DFT results

1. Ga₇P₄Sb₃ (R3, #146): DFT (PBE) volume 24.3 Å³/atom
2. Ta₂WNb₂MoC₃N₃ (Cm, #8): DFT (PBEsol) volume 10.4 Å³/atom
3. AgPt (P4/mmm, #123): DFT (PBE) volume 16.5 Å³/atom
4. RuCuAl₂ (P4/mmm, #123): DFT (PBEsol) volume 13.0 Å³/atom
5. SiSeS (I212121): DFT (PBEsol) volume 23.5 Å³/atom
6. Ge₂SnN₄ (R3m, #160): PET-OMat-S (machine-learned potential) volume 11.4 Å³/atom
7. SnPb3O4 (I4mm): rev-vdW-DF2 volume 19.8 Å³/atom
8. Zr₂InN₃ (Immm, #71): MACE-MPA-0 (machine-learned potential) volume 12.5 Å³/atom
9. TiCoBi (F4̄3m, #216): SevenNet-l3i5 (machine-learned potential) volume 18.4 Å³/atom
10. Ti₂CN (Pmmn, #59): PET-OMAD-S (machine-learned potential) volume 9.6 Å³/atom
11. ScBN2 (P3m1): PET-MAD-S 1.6 (machine-learned potential) volume 10.3 Å³/atom
12. ordered LiFeSTe₀.₇₅Se₀.₂₅ (P3m1, #156): DFT-LDA volume 18.1 Å³/atom
13. CoCuAl₂ (P4/mmm, #123): PET-OMat-S (machine-learned potential) volume 12.4 Å³/atom
14. PtCdPb (P4/nmm, #129): SevenNet-l3i5 (machine-learned potential) volume 24.8 Å³/atom
15. TiWTa₄Al₁₈ (Cmmm, #65): EAM (force field) volume 17.3 Å³/atom
16. LaYAl₂O₆ (I4̄2m, #121): MACE-MPA-0 (machine-learned potential) volume 10.8 Å³/atom